First-principles data

the gas-phase dissociative ionization e⁻ + HfCl2(OEt) → HfCl2⁺ + OEt + 2 e⁻ was studied in CCSD(T)//ωB97X-D3(BJ) (remark: not checked against measurements; a structure keeps a stray imaginary mode), where its 0 K thermochemical threshold energy equals 12.90 eV.
Within r2SCAN-D4//ωB97X-D3(BJ), the gas-phase dissociative electron attachment e⁻ + AlMe2(OPh) → AlMe(OPh)⁻ + CH3 (remark: not checked against measurements) is found to have a 0 K thermochemical threshold energy of 1.97 eV.
the process WOBr2(g) + e⁻ → WBr2(g) + O⁺(g) + 2e⁻ was studied in ωB97M-V//ωB97X-D3(BJ) (remark: not checked against measurements; a ground state's spin is unsure), where its 0 K thermochemical threshold energy equals 21.36 eV.
the ionizing electron–ZrCl2(OH) collision in the gas phase that yields the ZrCl2 cation, a neutral OH fragment and 2 free electrons was studied in PBE0-D3(BJ)//ωB97X-D3(BJ) (remark: not checked against measurements), where its 0 K thermochemical threshold energy equals 12.77 eV.
Within r2SCAN-D4//ωB97X-D3(BJ), the gas-phase dissociative ionization e⁻ + VO2Br → VO2⁺ + Br + 2 e⁻ (remark: not checked against measurements) is found to have a 0 K thermochemical threshold energy of 12.42 eV.
Within CCSD(T)//ωB97X-D3(BJ), the gas-phase dissociative ionization e⁻ + ZnEt(SMe) → ZnEt⁺ + SMe + 2 e⁻ (remark: not checked against measurements) is found to have a 0 K thermochemical threshold energy of 10.39 eV.
Within CCSD(T)//ωB97X-D3(BJ), the gas-phase dissociative electron attachment e⁻ + CdCl2 → CdCl + Cl⁻ (remark: not checked against measurements) is found to have a 0 K thermochemical threshold energy of 0.34 eV.
the gas-phase dissociative ionization e⁻ + Ir(MeCp)(C2H4)2 → Ir(MeCp)(C2H4)⁺ + C2H4 + 2 e⁻ was studied in ωB97M-V//ωB97X-D3(BJ) (remark: not checked against measurements), where its 0 K thermochemical threshold energy equals 8.75 eV.
the gas-phase dissociative electron attachment e⁻ + SH(NEt2) → SH + NEt2⁻ was studied in CCSD(T)//ωB97X-D3(BJ) (remark: not checked against measurements), where its 0 K thermochemical threshold energy equals 1.77 eV.
Within ωB97M-V//ωB97X-D3(BJ), the gas-phase ion-pair formation e⁻ + LaCl2(OMe) → LaCl(OMe)⁺ + Cl⁻ + e⁻ (remark: not checked against measurements) is found to have a 0 K thermochemical threshold energy of 7.05 eV.
the gas-phase dissociative electron attachment e⁻ + (SiMeCl2)2 → CH3SiCl2SiCl2CH2⁻ + H (parent molecule: 1,1,2,2-tetrachloro-1,2-dimethyldisilane) was studied in ωB97M-V//ωB97X-D3(BJ) (remark: not checked against measurements), where its 0 K thermochemical threshold energy equals 2.03 eV.
Within B2GP-PLYP-D3(BJ)//ωB97X-D3(BJ), the gas-phase dissociative ionization e⁻ + GeMe3(OSiH3) → GeMe2(OSiH3)⁺ + CH3 + 2 e⁻ (remark: not checked against measurements) is found to have a 0 K thermochemical threshold energy of 9.83 eV.